Al2Si2S3O3 [#1] was studied in HSE, where its mass density equals 2.943 g/cc, its average nearest-neighbor distance ⟨d_NN⟩ equals 1.855 angstrom, its a-axis lattice constant equals 5.237 angstrom, its b equals 5.259 angstrom, its cell length c equals 6.053 angstrom and its average O nearest-neighbor distance equals 1.672 angstrom. Within GGA-PBEsol, TiTaNi2AlSi3 [#25] is found to have an E_form of -0.44 eV/atom.